Computed values

Cu was studied in LAK, where its density of states within about 0.2 eV of the Fermi level equals 0.290 states/eV per atom, its mean Fermi velocity equals 11.45 10⁵ m/s, its Drude plasma energy (mean over directions) equals 9.095 eV and its resistivity times mean free path, ρλ (mean over directions) equals 6.854 10⁻¹⁶ Ω m². In the lab, it shows a plasma energy of 9.3 eV (bulk, Drude parameter).
cubic Ni-Co-Al compound NiCoAl [No. 216] (-1.5% biaxial strain in the (001) plane) was studied in DFT (PBE) (remark: doubtful), where its magnetic moment equals 0.44 μB/atom.